DFT results

zircon-type ZrSiO4, F-P pair (F_{O}–P_{Si}), charge +1, spin 1/2, about Cs symmetry, nucleus: Zr with 7 O at 2.11 to 2.27 Å and 1 F at 2.23 Å, 3.53 Å from the atom with the most spin by r2SCAN on HSE06 geometries (remark: this charge is never the stable one; the isotropic part is numerically unsure by about 3 MHz; the isotropic part lacks core polarization; in a test radical the isotropic part was over 25% off the all-electron value) → a_iso(⁹¹Zr) -8.94 MHz
the reactant complex of the gas-phase insertion Al(CH3)2Cl + GeH2 → Al(GeH2Cl)(CH3)2, singlet by r2SCAN-D4//ωB97X-D3(BJ) (remark: not checked against measurements) → relative enthalpy at 298 K (vs. separated reactants) -126.6 kJ/mol